* diffusion of bismuth atoms along the Σ9 coincidence-site-lattice symmetric tilt boundary (221)[1-10] in fcc copper: r2SCAN (remark: this method missed its lab check; may depend on the cell's width) diffusion barrier of the Bi_CuV_Cu pair along [11-4] 1.69 eV, energy barrier for Bi interstitial or interstitialcy migration along [1-10] 0.49 eV